DFT results

| Compound | Symmetry | Functional | Volume per atom [Å³ per atom] |
|---|---|---|---|
| Tl$_2$CuHgCl$_6$ | C2/m, #12 | r2SCAN+U+rVV10 | 26.4 |